{"formula": "LaTiClF6", "sg": "Pnma, no. 62", "xc": "HSE06", "calculated bandgap energy [eV]": 4.49}
{"formula": "Ca4Al2Sb2Se3", "sg": "C2/m, no. 12", "xc": "r2SCAN", "calculated bandgap energy [eV]": 0.77}